Simulation summary

crystal & space group & theory & calculated band gap E$_{g}$ [eV] \\
\hline
BaNiO2 & Cmcm, no. 63 & HSE06 & 2.62 \\